In the lab, SiC (F-43m) shows a smallest direct gap of 6.0 eV (cubic, 300 K). At the DFT-HSE06 level, β-SiC shows a calculated smallest direct gap of 5.729 eV.
Measurements on bulk KCl (Fm-3m) find a band gap of 8.4 eV (direct). According to HSE06@PBE, B2 KCl(110) surface (13.6 Å film) has a calculated smallest direct gap of 5.472 eV.